First-principles data

1. orthorhombic Al₂NiSi in Pnma: r2SCAN meta-GGA unscreened free-carrier plasma energy ħω_p 4.87 eV, lowest principal unscreened plasma frequency 4.21 eV, ħω of the lowest plasmon 18.20 eV, plasmonic FOM (−Re ε/Im ε) at 633 nm 0.02, absorptance averaged over the solar spectrum in the opaque limit 37 %, light transmittance τv of a 10 nm layer 16 %
2. monoclinic Sc₄AsTeSe₂ in P2/m: r2SCAN meta-GGA unscreened free-carrier plasma energy ħω_p 3.60 eV, lowest principal unscreened plasma frequency 2.81 eV, ħω of the lowest plasmon 17.75 eV, absorptance averaged over the solar spectrum in the opaque limit 56 %, light transmittance τv of a 10 nm layer 60 %, spectral width of the hyperbolic regime 0.25 eV